wurtzite GaN containing 8.33 at.% gadolinium relative to total cations, (0001) epitaxial film, biaxial strain of -2%, alloy modelled by one Ga₄₄Gd₄N₄₈ SQS, spatially uniform P reversal passing through hexagonal BN-like layers; HSE06 on r²SCAN+rVV10 geometries (remark: 4f levels left out); computed bandgap energy (at the transition state) 2.92 eV